formula	symmetry	case	functional	remark	result
GeSi2	I-4m2	+2% uniaxial strain along [001], other dimensions held	PET-OMAD-S (machine-learned potential)	-	lowest optical phonon at the zone centre (negative if imaginary) 96.29 cm⁻¹
YScGa₂N₄	R-3m	-	LDA	-	energy of formation -1.23 eV per atom
Rb₂AgSb	Cmcm	-	PBEsol	-	lattice constant a 10.91 Å; lattice constant b 8.328 Å; lattice constant c 6.444 Å; density 4.544 g/cm³; mean distance to the nearest neighbour 3.189 Å; shortest distance from Ag to its first shell of neighbours 2.674 Å
ScNb3	P2/m	-1% uniaxial strain along [100]	PBE	-	computed band gap 0.00 eV
Pt₂PdNiGe₄	Pm	-	PBEsol	-	volume 15.4 Å³ per atom
Cd₂ZnS₃	I-4m2	under uniaxial strain of +1% in the [100] direction	r²SCAN	-	lattice constant c 17.22 Å; density 4.566 g/cm³; mean distance to the nearest neighbour 2.451 Å; shortest distance from Cd to its first shell of neighbours 2.535 Å; longest distance from Cd to its first shell of neighbours 2.538 Å; mean transverse strain -0.338 %
Mo2Re	Fmmm	-2% biaxial strain in the (001) plane	PBEsol	-	volume 14.7 Å³ per atom
Co3Si2	P-6m2	-	PET-OMat-S (machine-learned potential)	-	energy of formation -0.32 eV per atom
Ge₂CO₂	I-4m2	-3% (001) biaxial strain	GW (G0W0 from PBEsol)	-	computed band gap 3.10 eV
Ag₂FCl	P4/mmm	-	PBEsol	-	volume 17.4 Å³ per atom
ordered Sc₀.₆In₀.₂Ga₀.₂N	I4mm	under uniaxial strain of -1% in the [001] direction	PBEsol	-	volume 11.1 Å³ per atom
KLaSn₂O₆	I-42m	-	PBEsol	-	energy of formation -2.19 eV per atom
ordered Sn₀.₅Ge₀.₅S₁.₅Se₀.₅	P1	-	LDA	-	shear modulus (Hill average) 13.81 GPa; Young's modulus (Hill average) 34.67 GPa; Poisson's ratio (Hill average) 0.256; longitudinal speed of sound in a polycrystal 3.182 km/s; transverse speed of sound in a polycrystal 1.823 km/s
Mg₂ZnO₃	P-3m1	under uniaxial strain of -1% in the [0001] direction	PBEsol	-	lattice constant a 3.003 Å; lattice constant c 7.235 Å; density 4.760 g/cm³; mean distance to the nearest neighbour 2.102 Å; shortest distance from O to its first shell of neighbours 2.093 Å; longest distance from O to its first shell of neighbours 2.133 Å
Ti₄Co₃Ni₅Sn₄	P-43m	-	PBE	doubtful: the average over energy may be far from the value at the Fermi level itself, and can even change the other way	density of states within about 0.4 eV of the Fermi level 0.889 states/eV per atom
magnesium manganite	Fddd	-	SCAN	-	largest spin moment on one atom 3.649 μB
Sr₂ZrPbO₆	Amm2	-	PBEsol	-	lattice constant a 8.337 Å; lattice constant b 5.917 Å; lattice constant c 5.976 Å; density 6.417 g/cm³; mean distance to the nearest neighbour 2.161 Å; shortest distance from Pb to another atom 2.082 Å
HfSSe	P3m1	under an applied pressure of 2 GPa	optB88-vdW	-	volume 22.8 Å³ per atom
Hg₂Zn₅S₆Te	R3m	-	HSE06	-	computed band gap 0.35 eV
ordered Mg₀.₂₅Zn₀.₇₅Te	Cm	-	MACE-MPA-0 (machine-learned potential)	-	energy of formation -0.59 eV per atom
K2CdZnP2	P-6m2	-	PBEsol	-	energy of formation -0.37 eV per atom
HfMnCuP	I4₁/amd	-	PBE	-	largest spin moment on one atom 2.720 μB
ordered AlP₀.₅As₀.₅	R3m	-	PW91	without LO-TO splitting	top optical phonon 409 cm⁻¹
infinite-layer CaCuO₂	-	-	PBE	-	lowest optical phonon at the zone centre (negative if imaginary) 76.94 cm⁻¹